{"formula": "Mn5Pb", "sg": "Cmmm", "xc": "DFT-LDA", "magnetization M [μ_B/atom]": 0.56}
{"formula": "monoclinic Ag3 C3 N3 S2 Te1", "sg": "No. 8", "xc": "HSE06 hybrid DFT", "volume [A^3/atom]": 25.7}
{"formula": "tetragonal Mo2 Nb1 Pt1", "sg": "No. 123", "xc": "rev-vdW-DF2", "density of states N(E) averaged over approximately E_F ± 0.2 eV [states/eV per atom]": 1.000, "average band velocity magnitude at E_F [10⁵ m/s]": 5.119}
{"formula": "monoclinic Ag1 In2 Na1 S2 Te2", "sg": "No. 5", "xc": "HSE06 hybrid DFT", "remark": "without LO-TO splitting", "top zone-centre optical mode [cm^-1]": 303}
{"formula": "ScAlO3", "sg": "P21/m", "case": "+1.5% biaxial strain in the (100) plane", "xc": "HSE06 hybrid DFT", "calculated direct gap E_g,dir [eV]": 6.805}
{"formula": "2H-YCuO2", "sg": "P63/mmc", "case": "+0.5% biaxial strain in the (0001) plane", "xc": "GW (G0W0@r2SCAN)", "calculated direct gap E_g,dir [eV]": 3.732}
{"formula": "trigonal B3 P2 Sb1", "sg": "No. 156", "case": "under biaxial strain of +1.5% in the (0001) plane", "xc": "PET-OMat-S (machine-learned potential)", "energy difference ΔE with respect to the unstrained lattice [meV/atom]": 6.081, "mean in-plane normal stress in the tension-positive convention [GPa]": 4.566}
{"formula": "double perovskite MgLa2GeO6", "case": "at a pressure of 20 GPa", "xc": "r2SCAN meta-GGA", "volume [A^3/atom]": 10.7}